Simulation summary

Calculations on a neutral Sn vacancy (site 1 of 2) in MgIn12Sn3 in P4/mmm (32-atom cell, from the pure elements) with mBEEF (remark: doubtful: it includes the strain energy of another functional's geometry) yield a formation enthalpy of 0.0 eV. Calculations on the neutral H interstitial (H<sub>i</sub>) in tetragonal NiCu<sub>3</sub> in #139 (32-atom supercell, Cu-rich conditions) with vdW-DF2 (remark: doubtful: it includes the strain energy of another functional's geometry) yield a formation enthalpy of 0.9 eV. With PBEsol, we obtain for a neutral Sb vacancy (site 2 of 2) in Au4In3Sn3Sb2 in Cm (36-atom cell) an average nearest-neighbor outward relaxation at the defect site of 0.113 Å and a maximum atomic displacement in the host lattice of 0.278 Å. With r2SCAN, we obtain for monoclinic GeSi<sub>13</sub>C<sub>2</sub> in #8 a length of lattice vector a of 12.77 Å, a lattice parameter b of 7.313 Å and a c lattice constant of 6.384 Å. Calculations on an Au dopant on a Cu site (Au<sub>Cu</sub>) (site 1 of 2) in hexagonal PtCu<sub>6</sub>Zn in #187 (1/18 substitution) with r2SCAN yield a length of lattice vector a of 5.197 Å, a c lattice constant of 4.254 Å, a mean distance between the dopant and its 12 nearest neighbours of 2.657 Å and a change in average atomic volume of 2.325 %. With HSE03+SOC, we obtain for the (010) surface of Cs2NaVO4 in P21/m (6.1 Å film) a theoretical E<sub>g</sub> of 4.5 eV. With PBEsol, we obtain for a rhombohedral InBiTe<sub>2</sub>(11-20) slab in #166 (thickness t = 4.5 Å) a VBM depth below vacuum of 4.3 eV. With HSE06, we obtain for a neutral Pd vacancy (V<sub>Pd</sub>) in cubic PdAu<sub>7</sub> in #225 (supercell size: 32 atoms) an electronic density of states near the Fermi level (within about 0.4 eV) of 0.236 states/eV per atom.